DFT results

Calculations on Ni incorporated on the Ti sublattice in macedonite (lead titanate) with DFT-HSE06 (remark: this charge state isn't settled) yield a distance from the Ni atom to its nearest neighbour, O (charge -3) of 2.02 Å and a displacement of the Ni atom from the lattice site (charge -3) of 0.03 Å.
Calculations on Ni incorporated on the Y sublattice in YAG (YAG) (Ia-3d) with DD-RSH-CAM (remark: this charge state isn't settled) yield a distance from the Ni atom to its nearest neighbour, O (charge +5) of 1.87 Å, a displacement of the Ni atom from the lattice site (charge +5) of 0.78 Å, a distance from the Ni atom to its nearest neighbour, O (charge +4) of 1.93 Å and a displacement of the Ni atom from the lattice site (charge +4) of 0.71 Å.